compound & system & theory & remark & result \\
\hline
amorphous oxide of Ga and Zn in the atomic ratio 2:1 & O atom (bonded to 3 Ga; 3.30 Å from the defect) at an O vacancy holding two H (charge +2; as one H on metal and a hydroxyl; the missing O was bonded to 3 Ga; nearest metals Ga at 1.6 Å, Ga at 2.0 Å, Ga at 2.3 Å, Zn at 3.1 Å and Ga at 3.2 Å) & r2SCAN & not checked against measurements; a learned potential made the glass; without the cell's charged background, about 0.2 eV higher per unit of positive charge; with the core hole its sign may differ & O 1s binding energy shift without final-state effects, relative to the O average in the defect-free film 0.34 eV; O 1s binding energy shift in the initial-state approximation, relative to the same atom without the defect 0.56 eV \\
gas-phase reaction Ru(CH2CHCH2)2(cod) → RuH(CH2CHCH2)(cod) + CH2CCH2 & cod: 1,5-cyclooctadiene & transition-state theory on CCSD(T)//ωB97M-V with Lindemann falloff & the same calculation in ωB97M-V missed its lab check on main-group rates; the saddle lies below the separated products; a bond opens before this saddle, over an unknown barrier & decadic logarithm of the maximum rate coefficient in s⁻¹ at 300 °C in 100 Pa of N$_{2}$ -1.5 \\